Computed values

crystal & space group & functional & result \\
\hline
AlCr$_2$VS$_6$ & R3 & r2SCAN & magnetization M 0.80 μB per atom \\
Ti$_2$Nb$_3$Si$_4$ & P2$_1$/c & r2SCAN & mean atomic volume 15.7 A^3/atom \\
Ca$_2$GeTe$_3$ & Immm & r2SCAN + spin-orbit coupling & hole-band spin splitting 0.00 meV; valence-band linear Rashba/Dresselhaus spin-splitting coefficient 0.00 eV Å; conduction band spin-splitting energy 0.00 meV; k-linear conduction-band spin-splitting coefficient 0.00 eV Å \\
Tl2CrO4 & Pnma & r2SCAN + spin-orbit coupling & hole-band spin splitting 0.00 meV; valence-band linear Rashba/Dresselhaus spin-splitting coefficient 0.00 eV Å; conduction band spin-splitting energy 0.00 meV; k-linear conduction-band spin-splitting coefficient 0.00 eV Å \\